DFT results

Calculations on the reaction Cu(dmap)2* → Cu(dmap)* + dmap* on Al/Cu-terminated η2-CuAl(001) (axes b < c < a) (dmap: 1-dimethylamino-2-propoxide) with rev-vdW-DF2 (remark: the saddle has no imaginary mode on a rigid slab; it probably has a faster way to split) yield a Cu–O distance in the transition state, breaking bond of 3.07 Å, a net Bader charge on the adsorbate in the activated complex of -1.58 e and a ZPE correction to E_a,fwd of -0.06 eV.